quartz (silica) (P3_221), B–Ga complex (B(Si)–Ga(Si)), charge -1, spin 1/2, about C1 symmetry, nucleus: O with 1 B at 1.44 Å and 1 Si at 1.60 Å, 2.31 Å from the atom with the most spin | HSE | ¹⁷O isotropic hyperfine coupling constant -3.65 MHz | A_dip(¹⁷O) (A∥ = A_iso + 2A_dip) -11.8 MHz | ¹⁷O NQCC -6.01 MHz | η_EFG 0.43 | net spin within the atom's Voronoi cell 0.063 electrons | spin-up minus spin-down s occupation in the atom's PAW sphere 0.001 electrons
monoclinic hafnium oxide, N–N complex (N(i)–N(i)), charge +1, spin 1/2, about C1 symmetry, nucleus: O with 3 Hf at 2.04 to 2.12 Å, 2.53 Å from the atom with the most spin | DD-PBE0 on HSE06 geometries (remark: this charge is never the stable one) | ¹⁷O isotropic hyperfine coupling constant -9.98 MHz | A_dip(¹⁷O) (A∥ = A_iso + 2A_dip) -4.31 MHz | net spin within the atom's Voronoi cell 0.025 electrons